Simulation summary

When GaAlPBi [No. 1] is calculated with DFT (LDA), the calculated band gap is 0.00 eV.
When the Hf-Cr-Fe compound HfCrFe2 [No. 123] (-2.4% uniaxial strain along [001]) is calculated with DFT-PBEsol, the volume is 12.6 Å³ per atom.
When strontium hafnium manganese oxide (Sr3HfMn2O9) [No. 123] is calculated with DFT-PBEsol (remark: not the ground state), the magnetic moment is 0.40 μB per atom.
When Cd2Sb2Te5 [P-3m1] (+2.25% uniaxial strain along [11-20]) is calculated with hybrid DFT (HSE06) (remark: doubtful: the step to a band edge, which was taken from another method's bands, may not hold here), the calculated band gap is 0.00 eV.
We ran PET-OMAD-S+D3(BJ) (machine-learned potential) on In2GaP2As [No. 44] and found that its formation energy is -0.20 eV per atom.
When Nb2Ti2CN3 [No. 65] (-1.5% uniaxial strain along [001]) is calculated with PET-OMat-S (machine-learned potential), the energy relative to the unstrained cell is 2.729 meV/atom and the uniaxial stress, positive in tension is -5.645 GPa.
When a 2D form of tin selenide (on the lattice of GeSe) is calculated with DFT-PBEsol (remark: without LO-TO splitting), the highest zone-center phonon is 189 cm⁻¹.
We ran DFT (r2SCAN) on In2BAlN4 [I-4] and found that its volume is 11.2 Å³ per atom.
We ran PET-MAD-S 1.6 (machine-learned potential) on GeSi2 [P-3m1] (+1.2% uniaxial strain along [1-100]) and found that its lowest optical phonon at the zone centre (negative if imaginary) is 75.71 cm⁻¹.
When Hf4C3Si [No. 194] is calculated with PET-MAD-S 1.6 (machine-learned potential) (remark: without LO-TO splitting), the highest zone-center phonon is 650 cm⁻¹.
We ran DFT-PBE on ordered TaSi0.5Ge0.5 [No. 71] and found that its formation energy is -0.14 eV per atom.
When the Li-Ag compound LiAg7 [No. 225] is calculated with PET-OMAD-S (machine-learned potential), the volume is 16.3 Å³ per atom.